compound	space group	system	functional	remark	result
monoclinic hafnium oxide	P21/c	S_{O}–F_{i}, charge 0, spin 1/2, on the O site with 3 Hf at a mean 2.08 Å, about C1 symmetry, nucleus: O with 4 Hf at 2.16 to 2.31 Å, 2.94 Å from the atom with the most spin	HSE06 hybrid DFT	this charge is never the stable one	¹⁷O principal hyperfine coupling constant (smallest in magnitude) -6.90 MHz; intermediate-magnitude principal value of the ¹⁷O hyperfine tensor -6.98 MHz; ¹⁷O principal hyperfine coupling constant (largest in magnitude) -16.1 MHz; core contribution to the ¹⁷O Fermi contact term 2.27 MHz
intermediate of the gas-phase ligand exchange Mo(CH2CHCH2)Cp(CO)2 + AlI3 → MoCpI(CO)2 + Al(CH2CHCH2)I2	-	singlet, with both the old and the new bonds	PBE0-D3(BJ)//ωB97X-D3(BJ)	not checked against measurements	relative enthalpy at 298 K (vs. separated reactants) -38.8 kJ/mol
Y–O bond cleavage in Y(OH)2(H2O)-OY(OH)2(H2O) (a cluster model of Y2O3) by HF in aqueous solution	-	3 further explicit waters, etchant at 1 mol/L, a path on which the metal first binds the new group	PBE0-D3(BJ)/SMD//B3LYP-D4	this method missed its lab check; the change with temperature is unreliable; the metal has fewer neighbors than in many solids, so may react far more easily than its film; the metal may hold too few waters; ωB97M-V's barriers on metals are below measured ones; forms with a further bridge, which can be much lower, were left out	log₁₀(k_TST/s⁻¹) per bond (80 °C, [etchant] = 1 M) 7.6
interstitial H in amorphous In-Ga-Sn oxide (In:Ga:Sn = 4:1:1)	-	155-atom sample no. 1	DD-PBE0 + transition-state theory with r²SCAN prefactors	a learned potential made the glass; the activation energy is too high, to judge by measurements on In-Ga-Zn oxides	log10 of the Arrhenius prefactor of the diffusivity in cm²/s for charge +1 between 100 and 400 °C -1.7
Ru(0001), with a quarter layer of O in hcp hollows (2×2)	-	Br atom (bonded to Ti, and to Ru of the surface) of intact adsorbed TiBr4, coverage 0.99 per nm²	PBEsol ΔSCF on r²SCAN+rVV10 geometries	not checked against measurements; partly dissociated, with a bond stretched by over 18%; at best metastable, as a reacted form is lower; a bond of the surface opens	Br 3d5/2 binding energy shift relative to Br bonded to Ti in gas-phase TiBr4 (work function of the adsorbate-free surface added) -1.93 eV
SiO2(101) (α-cristobalite, single SiOH: 4.9 nm⁻²)	-	C atom (in C2H3Cl2HfO2; bonded to 3 H and C) of the adsorbed product of the step O-HfCl3* + AcOH → O-HfCl2(OAc)* + HCl (earlier: HfCl4 binds at O-H and loses Cl as HCl), coverage 0.61 per nm²	r²SCAN ΔSCF on r²SCAN+rVV10 geometries	not checked against measurements; the product may have lower forms	C 1s core-electron binding energy shift (ΔCEBE) relative to C bound to 3 H and C in an isolated AcOH molecule -0.26 eV; C 1s BE shift due to initial-state effects (ref. C bound to 3 H and C in AcOH vapour) 0.54 eV; ΔBE_final-state(C 1s) vs. C bonded to 3 H and C in AcOH(g) -0.80 eV
(Mg, Ta)-codoped t-ZrO2 (P42/nmc) with dopants on 6.25% and 12.5% of cation sites, respectively	-	stress-free, one quasi-random Zr26Ta4Mg2O64 cell	r²SCAN+rVV10	-	cell volume per cation 33.29 Å^3
reaction of the NH2O⁻ ion with SiH2(GeH3)-H (a cluster model of SiGe) in water that breaks the Si-H bond	-	3 further explicit waters, etchant at 1 mol/L, associative path	LC-ωPBE-D3(BJ)/SMD//B3LYP-D4	this method missed its lab check; the change with temperature is unreliable	log₁₀(k_TST/s⁻¹) per bond (80 °C, [etchant] = 1 M) 0.4
the reaction H2* → 2 H* on Al-terminated RuAl(100) precovered with 5.6 I per nm²	-	1.07 nm² cell	r²SCAN+rVV10//rev-vdW-DF2	the same calculation in rev-vdW-DF2 missed its lab check on clean surfaces' barriers	reverse barrier height, Eb,rev, from products at infinite separation on the surface 1.50 eV; ETS relative to the gas-phase reactant 0.83 eV; change in transition-state energy from the clean surface, with both energies relative to the gas 0.03 eV
a-Al2O3 on a-SiO2	-	O vacancy with added H (charge +3; 0.6 Å into the amorphous Al2O3 from the interface; nearest its centre are H at 0.0 Å, O at 1.0 Å and O at 1.4 Å) in a stack	PBEsol on HSE06 geometries	atoms' shifts narrowly missed their lab check; one small model of the interface; includes a wider rearrangement of the stack; atoms move off their sites; the passivant doesn't stay bonded at the defect	defect-induced O 1s core-level binding-energy shift without final-state effects, for an individual atom 1.0 Å from the defect centre 3.92 eV; defect-induced O 1s core-level binding-energy shift without final-state effects, for an individual atom 1.4 Å from the defect centre 2.06 eV; defect-induced Al 2p core-level binding-energy shift without final-state effects, for an individual atom 2.2 Å from the defect centre 2.68 eV; defect-induced Al 2p core-level binding-energy shift without final-state effects, for an individual atom 2.3 Å from the defect centre 1.94 eV; defect-induced Al 2p core-level binding-energy shift without final-state effects, for an individual atom 2.5 Å from the defect centre 1.34 eV; defect-induced Si 2p core-level binding-energy shift without final-state effects, for an individual atom 2.5 Å from the defect centre 2.07 eV
Ca-Ti co-doped wurtzite GaN with 16.7% Ca and 16.7% Ti on the cation sites	-	(0001) film at 0% biaxial strain, one quasi-random Ga32Ca8Ti8N48 cell, uniform polarization reversal through the layered hexagonal structure	r2SCAN meta-GGA	the same calculation in r2SCAN+rVV10 missed its lab check; real films switch at far lower fields	intrinsic coercive field for forward switching, from the steepest slope of the energy path 30.3 MV/cm; backward-switching intrinsic Ec, from the steepest gradient of the energy–polarization path 29.1 MV/cm
β-Si3N4(0001) with 6.0 NH2 and 6.0 NH per nm²	-	reaction N-H* + TiBr4 → N-TiBr3* + HBr (first ligand exchange), 1.50 nm² cell	transition-state theory on r²SCAN+rVV10	this method missed its lab check on barriers; a lower path may exist	log10 of the gas-surface reaction rate per available site (s⁻¹) at a reactant partial pressure of 1 Torr and 100 °C -0.2; log10 of the gas-surface reaction rate per available site (s⁻¹) at a reactant partial pressure of 1 Torr and 200 °C -0.2; log10 of the gas-surface reaction rate per available site (s⁻¹) at a reactant partial pressure of 1 Torr and 300 °C -0.2; log10 of the gas-surface reaction rate per available site (s⁻¹) at a reactant partial pressure of 1 Torr and 400 °C -0.2; log k (k in s⁻¹) for crossing the barrier from an intermediate, 100 °C 0.7; log k (k in s⁻¹) for crossing the barrier from an intermediate, 200 °C 3.2
gaseous SnCl3(NiPr2)	-	name: trichloro(diisopropylamido)tin	G0W0@ωB97X-D3(BJ)//ωB97X-D3(BJ)	not checked against measurements	binding energy of occupied level 26, counted from the highest, with levels of like energy grouped 25.2 eV; binding energy of occupied level 27, counted from the highest, with levels of like energy grouped 25.5 eV; binding energy of occupied level 28, counted from the highest, with levels of like energy grouped 28.1 eV
baddeleyite (zirconia)	-	Mn_{Zr} defect, charge 0, spin 3/2, about C1 symmetry, nucleus: O with 1 Mn at 1.84 Å and 2 Zr at 2.10 to 2.18 Å, 1.84 Å from the atom with the most spin	r²SCAN on HSE06 geometries	in a test radical the isotropic part was over 25% off the all-electron value	¹⁷O Fermi contact term -1.62 MHz; axial component of the ¹⁷O hyperfine tensor, (A∥ − A_iso)/2 4.13 MHz
amorphous SiO_x (x = 1.75) in a supercell of composition Si40O70	-	reaction Si-Si + H2 → Si-H + H-Si of one molecule with one Si-Si bond, lowest found in a search over such bonds	rev-vdW-DF2 on r²SCAN+rVV10 geometries	barely checked against measurements; the glass is a bond-switching model; probably about 0.2 eV too low, to judge by coupled cluster on molecules	energy of the transition state with respect to the separated reactants (free molecule and glass) 2.41 eV
adsorbate-free wurtzite-type ZnO(10-10)	-	S atom (in C2H5S; bonded to C, and to Zn of the surface; accepting an H bond from O) of reacted EtSH (split into C2H5S (on Zn) and H (on O)), coverage 0.75 per nm²	r²SCAN on r²SCAN+rVV10 geometries	other products may be lower	ground-state Bader charge of S -0.51 e; Bader charge of S with the core hole (hole charge included) -0.28 e; adsorbate Bader electron gain in the core-hole state (overstates charge transfer) 0.36
antipolar Pbca HfO2 co-doped with 12.5% Y and 6.25% Ti on the cation sublattice and charge-compensated by 3.12% vacancies on the O sublattice	-	stress-free, one quasi-random Hf26Y4Ti2O62 cell	r²SCAN+rVV10	-	cell volume per cation 33.51 Å^3
zircon-type ZrSiO4	-	Cd_{Si} defect	r²SCAN with HSE06 band edges	the host's gap may be too narrow; the carriers probably lie mostly on the host's atoms	charge-state transition level (1+/2+) referenced to the VBM 0.88 eV; charge-state transition level (1+/2+) under the CBM 5.57 eV; charge-state transition level (1-/1+) referenced to the VBM 1.84 eV; charge-state transition level (1-/1+) under the CBM 4.61 eV
reaction NiCl2* + H* → NiCl* + HCl* on Ni-terminated δ-Ni2Si(100) (axes b < a < c) precovered with 11.5 H per nm²	-	1.05 nm² cell	harmonic transition-state theory on rev-vdW-DF2	this method missed its lab check on clean surfaces' barriers; an adsorbed state may be short-lived; the layer rearranges into a higher form than its reference, and a lower one may exist; the path's real top is probably higher; only an estimate, as no saddle converged	log10 of the reverse rate constant in s⁻¹ at 300 °C, per site at unit coverages 5.8
amorphous In-Zn oxide (In:Zn = 5:1)	-	In atom (bonded to 5 O; 3.67 Å from the defect) at interstitial H (charge -1; as H on metal; nearest metals Zn at 1.8 Å, In at 2.0 Å, In at 3.3 Å, In at 3.3 Å and In at 3.4 Å)	r2SCAN meta-GGA	not checked against measurements; a learned potential made the glass; usually not the lowest form at this charge; without the cell's charged background, about 0.2 eV higher per unit of positive charge; with the core hole its sign may differ	In 1s XPS binding energy shift (initial-state approximation) referenced to the mean of all In sites in the defect-free film 0.20 eV; defect-induced initial-state shift in the In 1s binding energy of the same atom -0.20 eV
zinc blende Al0.75Sc0.25N with C on 2.08% of the anion sites and O on 2.08% of the anion sites	-	stress-free, one quasi-random Al36Sc12CN46O cell	r2SCAN meta-GGA	not checked against measurements	lattice constant a 4.499 Å
gaseous ZrH2	-	name: zirconium dihydride	binary-encounter-Bethe (BEB) theory on G0W0 levels//ωB97X-D3(BJ)	not checked against measurements	total ionization cross section at an incident electron energy of 50 eV 7.71 Å²; total ionization cross section at an incident electron energy of 70 eV 7.52 Å²; total ionization cross section at an incident electron energy of 100 eV 6.90 Å²; total ionization cross section at an incident electron energy of 200 eV 5.09 Å²; total ionization cross section at an incident electron energy of 500 eV 2.85 Å²; total ionization cross section at an incident electron energy of 1000 eV 1.69 Å²
theta-Al2O3	C2/m	Ga on Al's site next to a vacancy of O, charge -1, spin 1/2, on the Al site with 4 O at a mean 1.77 Å and the O site with 3 Al at a mean 1.79 Å, about C1 symmetry, nucleus: O with 4 Al at 1.79 to 2.03 Å, 2.03 Å from the atom with the most spin	HSE06 hybrid DFT	-	p-projected spin magnetization within the atom's PAW sphere 0.024 electrons
amorphous InGaZnO4 of low density (5.53 g/cm³)	-	O atom (bonded to 1 In, 1 Ga and 1 Zn; 3.83 Å from the defect) at interstitial H (charge +1; as a hydroxyl; nearest metals In at 2.5 Å, In at 2.6 Å, Ga at 2.9 Å, In at 3.2 Å and In at 3.5 Å)	LAK on r²SCAN geometries	such values missed their lab check; a learned potential made the glass	oxygen-17 quadrupolar coupling C_Q 5.12 MHz
wurtzite gallium nitride	-	Be_{Ga}–V_{Ga}, net spin 2 μB at charge +2 and 1 μB at charge +1	HSE06 hybrid DFT	the same atoms are lower as another defect; such values missed their lab check	emission FWHM at 0 K for electron capture in charge state +2 0.42 eV
B occupying a lattice site of Si with additional H near the interface between a film of Si3N4 and its Si(001) substrate	-	9.3 Å into the Si from interface 1	r2SCAN meta-GGA	one site in one model; not checked against measurements	binding energy Eb referenced to an isolated H atom, positive for a bound state, with the defect charge unchanged at -1 1.33 eV; energy required to remove H as a free atom with EF at the top of the Si valence band 2.28 eV; dissociation energy to release a free H atom with the Fermi level at midgap of Si (positive if bound) 1.91 eV; H detachment energy to a free atom (electron chemical potential at the Si conduction band bottom, positive if bound) 1.53 eV
rutile germanium dioxide	P42/mnm	As_{Ge}–As_{Ge}, charge +1, spin 1/2, about C2v symmetry, nucleus: O with 1 As at 1.88 Å and 2 Ge at 1.88 to 1.93 Å, 1.88 Å from the atom with the most spin, mean of 2 alike	PBEsol on HSE06 geometries	this charge is never the stable one	¹⁷O Fermi contact term -73.0 MHz; axial component of the ¹⁷O hyperfine tensor, (A∥ − A_iso)/2 -11.2 MHz; e²qQ/h for ¹⁷O 8.27 MHz; spin density integrated over the atom's Voronoi cell 0.071 electrons
reaction Hf(NH2)Cp2Cl* → HfCp2(NH)Cl* + H* on Hf/N-terminated HfN(100)	-	-	harmonic transition-state theory on rev-vdW-DF2	this method missed its lab check on barriers	log10(kf/s⁻¹) at 200 °C -1.5; log10(kf/s⁻¹) at 300 °C 1.1; log10(kf/s⁻¹) at 400 °C 2.8; log10 of the reverse rate constant in s⁻¹ at 300 °C, per site at unit coverages 0.2
TiC	Fm-3m	Sn migration by the vacancy mechanism, on C's site, paired with a vacancy of C	optB86b-vdW on r²SCAN geometries	not checked against measurements; activation energies built on it missed their lab check	migration energy for three-dimensional diffusion 2.88 eV; highest saddle-point energy for solute jumps, relative to the most stable solute–vacancy pair 1.58 eV
boundary diffusion of Si along the Σ5 (001) TGB in face-centered cubic Rh	-	-	DFT (PBEsol)	the same calculation in r2SCAN missed its lab check	total activation energy for diffusion along [310] 1.97 eV; total activation energy for diffusion along [-130] 1.95 eV; change in diffusion activation energy from bulk to boundary (direction of lowest activation energy) -1.29 eV; activation energy in the easiest direction minus the bulk value, plus the segregation energy -1.86 eV
TaC	Fm-3m	free-standing 0.45 nm thick (100) film, 2 atomic layers, 300 K, current along [011]	PBEsol + non-self-consistent spin-orbit coupling on rescaled r²SCAN geometries	not checked against measurements	ballistic electrical conductance per unit transverse length 6.18 G₀/nm; ballistic conductance per unit cross-sectional area 1.08 ×10¹⁵ S/m²; (G_bal/A)/(G_bal/A)_bulk 0.998; σ/σ_bulk (same constant τ) 0.771
amorphous-phase TiSi2O6	-	one CO molecule, at one cell's bottleneck, in a ring of 1 Ti, 7 Si and 8 O atoms, centred 1.7 Å from the nearest atom of the undisturbed glass, closest contact O to O 2.58 Å, at the transition state	r²SCAN+rVV10	a learned potential made the glass	molecular Bader charge -0.03 e; separation of the bonded atoms in the molecule 1.139 Å; maximum displacement d_max of any glass atom 1.03 Å; strain energy E_strain of the host glass 0.36 eV